First-principles data

| Compound | Symmetry | Theory | net spin moment with SOC [μB per formula unit] |
|---|---|---|---|
| Ta6PtSb | Pm-3 | DFT-r2SCAN | 0.68 |